DFT results

With MACE-MPA-0 (machine-learned potential), we obtain for Y₃GaN [No. 221] a volume per atom of 21 Å3/atom.